[r²SCAN] S4SnTi(110) slab (space group #74), 10.2 Å film: ionization energy = 6.53 eV
[PBE] CdS2Zn(11-20) slab (space group #160), 6.0 Å film: ionization energy = 5.96 eV
[PBE+SOC] ZrSe2, sheet: ionization energy = 5.34 eV
[PBE] AlGaPSb(11-20) slab (space group #160), 4.1 Å film: ionization energy = 5.34 eV